PBE0-D3(BJ)//ωB97X-D3(BJ) run on gas-phase ligand-exchange reaction NbH2Cl3 + SiH4 → NbH3Cl2 + SiH3Cl (remark: not checked against measurements; a lower saddle may exist) finished: enthalpy of activation at 298 K (singlet pathway, from separated reactants) = 65.6 kJ/mol
r²SCAN-D4//ωB97X-D3(BJ) run on gas-phase ion-pair formation e⁻ + Y(NMe2)2(OH) → Y(NMe2)2⁺ + OH⁻ + e⁻ (remark: not checked against measurements) finished: thermochemical reaction threshold ΔE(0 K) = 8.71 eV
TASK run on Ga_As defect near the interface between Al2O3 and As-terminated GaAs(001), 6.5 Å into the GaAs from interface 2, the lower As-terminated (001) face of GaAs against Al2O3, at a site bonded to 4 Ga (remark: one site in one model; shallow levels aren't counted) finished: lowest-energy charge state with the Fermi level at the GaAs valence band edge = 0.00 e, most stable defect charge when the Fermi energy is at the bottom of the GaAs conduction band = -2 e
RPBE run on C11b MoSi2 with Ti substituted on Mo sites at the (114)[1-10] symmetric tilt grain boundary, A = 0.81 nm² per solute (remark: not checked against measurements) finished: energy change on moving the solute from a substitutional site in bulk MoSi2 to the most stable segregation site = -0.63 eV
HSE06 run on O-site N near the a-SiO2/a-InGaZnO4 interface, distance to interface 1 = 1.3 Å, in a-SiO2, nearest neighbors 2 × Si, 1 × Zn (remark: one site in one model; this method missed its lab check) finished: Hubbard U of the defect level, U_eff, with q = 0 as the middle charge state = 0.94 eV
r²SCAN+rVV10 on rev-vdW-DF2 geometries run on bare Ni(111), ordered monolayer of the sulfonic acid C6H6O3S (R-SO3H → RSO3* + ½ H2, R = phenyl) (remark: this kind of calculation missed its lab check) finished: grafting density giving the lowest per-molecule energy (of 3.21, 3.85 and 4.81) = 4.81 molecules/nm²
HISS run on T4-type C adatom (directly above a second-layer C) with a dangling bond backed by three Si, near SiO2 on the polar faces of 4H-SiC, 0.5 Å into the amorphous SiO2 from interface 1, the Si face, (0001), of 4H-SiC against SiO2, total charge 0, reaction: among the atoms of C• + H2O, a step that breaks Si-C and O-H and forms C-H (remark: one path at one site in one model; a more direct path may be much lower; not checked against measurements) finished: reverse reaction barrier = 3.51 eV
r²SCAN on r²SCAN+rVV10 geometries run on hydroxylated bixbyite In2O3(111), with 3.4 bridging OH per nm², O atom (in HO2; bonded to H and O, and to In of the surface) of the adsorbed product of the step OH* + H2O2 → OOH* + H2O, coverage 0.56 per nm² (remark: the product may have lower forms; less sure, as electrons probably drifted into a level that the hole pulls down) finished: Bader charge of O with the core hole (hole charge included) = -0.51 e, ΔN_Bader of the adsorbate (core-hole state minus ground state, overestimates charge transfer) = 0.39
ωB97X-D3(BJ) run on reactant complex of the gas-phase abstraction Ru(cymene)(chd) + OH → Ru(cyclo[CH2CHCHCHCHCH])(cymene) + H2O, doublet; chd: 1,3-cyclohexadiene, cymene: p-cymene finished: S_rel (298 K, 1 bar, separated reactants as zero) = -137.6 J/(mol K), length of the extra ruthenium-oxygen bond connecting the two reaction partners = 1.95 Å, MBO(Ru–O) for the additional bond between reactants 1 and 2 = 0.88, Hirshfeld fragment charge (first reactant) = 0.31 e, net unpaired spin population on the atoms from the first reactant = 0.85
r²SCAN+rVV10 run on Ruddlesden-Popper Sr4Ti3O10 with 2 La for Sr and 2 Na for Sr in 2 formula units, lowest arrangement found, stress-free, space group Pc, the ideal Ruddlesden-Popper cell's axes a ≤ b (remark: this method missed its lab check; the Ruddlesden-Popper cell can't hold tilts that may lower it; the cell is polar, so this may be a frozen ferroelectric's response; its symmetry isn't settled; its force constants are noisier than usual) finished: soft-mode frequency along the a axis = 134 1/cm, soft-mode frequency (E ∥ b) = 134 1/cm, soft-mode frequency along the c axis = 231 1/cm, soft-mode fraction of the ionic dielectric tensor component ε_ion,aa = 0.17, Δε_soft/ε_ion along b = 0.17, relative contribution of the soft mode to the lattice dielectric constant along c = 0.12
r²SCAN (VASP) run on silver (space group Fm-3m, no. 225), Te replacing Ag at the coherent twin interface with (111) twin plane finished: ΔV_rel at a site remote from the fault plane = 6.5 Å3
ωB97M-V//ωB97X-D3(BJ) (ωB97X-V for some structures) run on formation of W(GeH2F)F5 from WF6 and GeH2 via gas-phase insertion finished: κ_Eckart (highest TS, 100 °C) = 1, κ_Eckart (highest TS, 200 °C) = 1, κ_Eckart (highest TS, 300 °C) = 1, κ_Eckart (highest TS, 400 °C) = 1
DD-r²SCAN run on IGZO (space group P2/m, no. 10), N_O–Li_Zn pair, cation-ordered structure, O site coordinated by 2 Ga + 2 Zn (mean distance 2.03 Å), total magnetic moment 1 μB for q = +1 and 0 μB for q = 0 (remark: one charge is never the lowest (negative U); such values missed their lab check) finished: PL band width W(0 K) for hole capture by the 0 state = 0.50 eV
r²SCAN with HSE06 band edges run on luzonite Ga0.75Al0.25As, P_Ga defect, ordered phase of the alloy (remark: a charge may not be stable) finished: lowest stable charge state q = -1 e
HSE06 ΔSCF on r²SCAN+rVV10 geometries run on hydroxylated monoclinic ZrO2(-111), with 4.5 bridging OH per nm², surface Zr atom (bonded to 6 O; 1.9 Å below the adsorbate-free surface's top heavy atom) beside the adsorbed product of the step O-H* + (O)2Zr(NMe2)2* → (O)3Zr(NMe2)* + HNMe2 (earlier: Zr(NMe2)4 binds at O-H and loses NMe2 as HNMe2, then the grafted group loses NMe2 as HNMe2 to another O-H), coverage 0.75 per nm² (remark: its lab check passed, but had no case like this; the product may have lower forms; less sure for a transition metal in a compound) finished: Zr 3d5/2 CLS relative to the substrate component = -0.04 eV
HSE06+D3(BJ) run on near-interfacial O_i defect in the a-HfO2/single-layer MoS2 heterostructure, 0.1 Å into the monolayer MoS2 from interface 1, bonded to 1 S at charge 0, bonded to 1 H + 1 Hf at charge -2 (remark: one site in one model; a metastable level; the defect moves or rebonds away from this site; this method missed its lab check; includes rebonding) finished: configuration-coordinate difference ΔQ between the -1 and -2 charge states = 9.3 amu^½ Å
PBEsol ΔSCF on r²SCAN+rVV10 geometries run on bare monoclinic-phase HfO2 (001) substrate, surface Hf atom (bonded to 6 O, and to F of the adsorbate; 1.1 Å below the adsorbate-free surface's top heavy atom) beside reacted BF3 (split into BF2 (on Hf and O) and F (on Hf)), 0.95 nm⁻² coverage (remark: its lab check passed, but had no case like this; the surface is metastable, as it has a lower form; its calibration, in a metal, may not carry over; other products may be lower; less sure for a transition metal in a compound) finished: Hf 4f7/2 BE (vs. E_vac of the adsorbate-free surface, one-point calibration to experiment) = 21.80 eV
PBEsol ΔSCF on HSE06 geometries run on Si0.75Ge0.25(001) channel strained to Si with HfO2/SiO2 as gate dielectric, O atom (bonded to 2 Si at 1.60 to 1.64 Å with an angle of 143°; 5.0 Å from the defect's centre; 1.1 Å into the amorphous SiO2 from the Si0.75Ge0.25/SiO2 interface at the channel's upper face) at a Si vacancy with added 3 H (charge -1; 3.2 Å into the Si0.75Ge0.25 from the Si0.75Ge0.25/SiO2 interface at the channel's upper face) in a stack (remark: atoms' shifts narrowly missed their lab check; one small model of the interface; the alloy is an ordered stand-in) finished: O 1s BE shift vs. the same atom without the defect = -0.19 eV, initial-state part of the defect-induced O 1s BE shift (same atom, with vs. without the defect) = -0.23 eV, final-state contribution to the O 1s core-level shift relative to the same atom without the defect = 0.04 eV
RPBE//rev-vdW-DF2 run on loss of a C atom from CHC* to the Al-terminated Ni2Al3(10-11) surface, leaving CH* + C* (remark: not checked against measurements) finished: reaction energy at infinite separation of the adsorbed species = -1.44 eV
HSE06 on r²SCAN geometries run on amorphous Ga-Zn oxide (Ga:Zn = 2:1), Ga atom (bonded to 4 O; 3.73 Å from the defect) at an O vacancy with one H 3.6 Å away (charge -1; as H on metal; the missing O was bonded to 2 Ga and 1 Zn; the metals nearest to the vacant site are Ga at 1.5 Å, Ga at 1.6 Å, Zn at 2.1 Å, Ga at 3.2 Å and Ga at 3.2 Å) (remark: such values missed their lab check; a learned potential made the glass; metals trap two of the electrons; includes a lasting rearrangement of the glass) finished: quadrupole interaction constant C_Q of the ⁷¹Ga nucleus = -15.0 MHz
HSE06 on r²SCAN geometries run on amorphous In-Ga oxide (In:Ga = 2:1), O atom (bonded to 2 In and 1 Ga at 1.87 to 2.08 Å), defect-free, quenched sample 4 (remark: such values missed their lab check; a learned potential made the glass) finished: electric quadrupole coupling constant C_Q of the O-17 nucleus = 5.35 MHz
r2SCAN run on amorphous oxide of Ga and Zn in the atomic ratio 1:1, O atom (bonded to 1 Ga and 2 Zn at 1.86 to 1.93 Å), defect-free, melt-quenched sample 4 (remark: such values missed their lab check; a learned potential made the glass) finished: electric quadrupole coupling constant C_Q of the O-17 nucleus = 4.80 MHz, asymmetry parameter of the nuclear quadrupole interaction = 0.73
rev-vdW-DF2 run on β-Si3N4(0001) with 6.0 NH2 and 6.0 NH per nm², band of the symmetric N-C stretch of CH3 bonded to N (one mode per cell) at the reacting site after the step N-H* + Mo(NtBu)2(NMe2)2 → N-Mo(NtBu)2(NMe2)* + HNMe2, 1.5 nm² cell (remark: the product may have lower forms) finished: average length of the bonds undergoing the stretching vibration = 1.454 Å
r2SCAN run on P63mc 4H-SiC with 1.56% substitution of C by O (7.6×10²⁰ cm⁻³), periodically repeated neutral dopants, k site coordinated by 4 Si, r2SCAN lattice constants of the pristine host, site symmetry m, no SOC (remark: not checked against measurements; another form is close in energy, and other methods may prefer it; one dopant per cell can't show mixed charge states) finished: free carriers per dopant in the host bands = 0.00